{"formula": "FrAg3S2", "sg": "P-3m1", "xc": "PBEsol", "E_form [eV/atom]": -0.41}
{"formula": "Fe3TlCd2", "sg": "P4/mmm", "xc": "PBEsol", "E_form [eV/atom]": 0.48}
{"formula": "SrSnS2", "sg": "Amm2", "xc": "rVV10", "E_form [eV/atom]": -1.46}
{"formula": "HgSbAs", "sg": "C2/m", "xc": "r²SCAN+D3(BJ)", "E_form [eV/atom]": 0.11}
{"formula": "Au7Ag", "sg": "Fm-3m", "xc": "PBEsol", "E_form [eV/atom]": -0.02}
{"formula": "CoSi2", "sg": "I4/mcm", "xc": "PET-OMat-S (machine-learned potential)", "E_form [eV/atom]": -0.34, "observed": "CoSi2 (Fm-3m): formation enthalpy -24.6 kcal/mol (298 K)"}
{"formula": "ordered HgSn0.5Ge0.5P2", "sg": "I-4", "xc": "AM05", "E_form [eV/atom]": -0.10}
{"formula": "Ge2SnSSe2", "sg": "C2", "case": "C2 order with 50% unlike pairs", "xc": "optB86b-vdW", "remark": "doubtful: it includes the strain energy of another functional's geometry", "E_form [eV/atom]": -0.34}